First-principles data

compound	case	functional	remark	initial-state Zn 1s core-level binding energy shift relative to the Zn average in the defect-free film [eV]	defect-induced initial-state shift in the Zn 1s binding energy of the same atom [eV]
a-InGaZnO (In:Ga:Zn = 1:3:6)	Zn atom (with a share of the trapped electrons; neighbours O at 1.93, 2.02 and 2.12 Å; nearest metal Zn at 2.51 Å; 2.54 Å from the defect) at interstitial H (charge -1; as a hydroxyl; nearest metals Zn at 2.5 Å, Ga at 2.5 Å, Zn at 2.5 Å, Ga at 2.7 Å and Zn at 3.0 Å)	DFT (r2SCAN)	not checked against measurements; a learned potential made the glass; metals trap two of the electrons, and in HSE06 such forms are almost never as stable as charge +1; includes a lasting rearrangement of the glass; without the cell's charged background, about 0.2 eV higher per unit of positive charge; with the core hole its sign may differ	0.74	0.83
a-InGaZnO (In:Ga:Zn = 1:1:4)	Zn atom (bonded to 4 O; 3.60 Å from the defect) at an O vacancy holding two H (charge +2; as one H on metal and a hydroxyl; the missing O was bonded to 1 In, 1 Ga and 2 Zn; nearest metals Ga at 1.9 Å, Zn at 2.0 Å, In at 2.6 Å, Ga at 3.3 Å and Zn at 3.5 Å)	DFT (r2SCAN)	not checked against measurements; a learned potential made the glass; the structure isn't a minimum in HSE06; without the cell's charged background, about 0.2 eV higher per unit of positive charge; with the core hole its sign may differ	0.72	0.17
amorphous In-Ga-Zn oxide (In:Ga:Zn = 5:1:6)	Zn atom (bonded to 4 O; 2.88 Å from the defect) at interstitial H (charge +1; as a hydroxyl; nearest metals Ga at 2.4 Å, In at 2.6 Å, Zn at 2.9 Å, In at 3.1 Å and In at 3.2 Å)	DFT (r2SCAN)	not checked against measurements; a learned potential made the glass; without the cell's charged background, about 0.2 eV higher per unit of positive charge; with the core hole its sign may differ	0.00	-0.11
amorphous In-Zn oxide (In:Zn = 1:5)	Zn atom (bonded to 4 O; 2.97 Å from the defect) at interstitial H (charge +1; as a hydroxyl; nearest metals Zn at 2.4 Å, Zn at 2.5 Å, Zn at 2.5 Å, Zn at 2.6 Å and Zn at 2.6 Å)	DFT (r2SCAN)	not checked against measurements; a learned potential made the glass; includes a lasting rearrangement of the glass; without the cell's charged background, about 0.2 eV higher per unit of positive charge; with the core hole its sign may differ	-0.54	-0.02
amorphous In-Ga-Zn oxide (In:Ga:Zn = 1:1:2)	Zn atom (bonded to 3 O; to 4 O without the defect; 2.18 Å from the defect) at an O vacancy holding one H (charge -1; as H on metal; the missing O was bonded to 1 In, 1 Ga and 2 Zn; nearest metals In at 1.7 Å, Zn at 2.1 Å, Zn at 2.2 Å, Ga at 2.6 Å and Ga at 3.5 Å)	DFT (r2SCAN)	not checked against measurements; a learned potential made the glass; metals trap two of the electrons, and in HSE06 such forms are almost never as stable as charge +1; without the cell's charged background, about 0.2 eV higher per unit of positive charge; with the core hole its sign may differ	0.61	0.44
amorphous Ga-Zn mixed oxide with a molar Ga-to-Zn ratio of 1:2	Zn atom (bonded to 4 O; to 5 O without the defect; 3.94 Å from the defect) at interstitial H (charge +1; as a hydroxyl; nearest metals Ga at 2.4 Å, Zn at 2.5 Å, Zn at 2.5 Å, Zn at 2.7 Å and Zn at 2.7 Å)	DFT (r2SCAN)	not checked against measurements; a learned potential made the glass; includes a lasting rearrangement of the glass; without the cell's charged background, about 0.2 eV higher per unit of positive charge; with the core hole its sign may differ	0.03	-0.06
amorphous In-Ga-Zn oxide (In:Ga:Zn = 2:1:3)	Zn atom (bonded to 3 O; to 4 O without the defect; 1.68 Å from the defect) at an O vacancy (charge 0; the missing O was bonded to 1 In, 1 Ga and 1 Zn; nearest metals Ga at 1.7 Å, Zn at 1.7 Å, In at 2.2 Å, In at 3.0 Å and Zn at 3.3 Å)	DFT (r2SCAN)	not checked against measurements; a learned potential made the glass; with the core hole its sign may differ	0.74	0.86
amorphous Ga-Zn mixed oxide with a molar Ga-to-Zn ratio of 2:1	Zn atom (bonded to 3 O and 1 H; to 3 O without the defect; 1.69 Å from the defect) at an O vacancy with one H 2.2 Å away (charge -1; as H on metal; the missing O was bonded to 2 Ga and 1 Zn; the metals nearest to the vacant site are Ga at 1.2 Å, Zn at 1.9 Å, Ga at 2.4 Å, Ga at 2.7 Å and Zn at 3.1 Å)	DFT (r2SCAN)	not checked against measurements; a learned potential made the glass; metals trap two of the electrons; without the cell's charged background, about 0.2 eV higher per unit of positive charge; with the core hole its sign may differ	0.42	-0.26